First-principles data

## electron-impact ion-pair formation from gas-phase InI₃ giving InI₂⁺ and I⁻
ωB97M-V//ωB97X-D3(BJ) results
remark: not checked against measurements
0 K thermochemical limit for the reaction: 6.96 eV

## the gas-phase dissociative ionization e⁻ + Pd(CO)2 → Pd(CO)⁺ + CO + 2 e⁻
PBE0-D3(BJ)//ωB97X-D3(BJ) results
remark: not checked against measurements
0 K thermochemical limit for the reaction: 10.02 eV

## gas-phase dissociative electron attachment e⁻ + In(MeCp)Me2 → InMe2 + MeCp⁻
PBE0-D3(BJ)//ωB97X-D3(BJ) results
remark: not checked against measurements
0 K thermochemical limit for the reaction: 0.88 eV

## gas-phase DI channel e⁻ + CF₂Br → 2e⁻ + CF₂⁺ + Br
r2SCAN-D4//ωB97X-D3(BJ) results
remark: not checked against measurements
0 K thermochemical limit for the reaction: 12.85 eV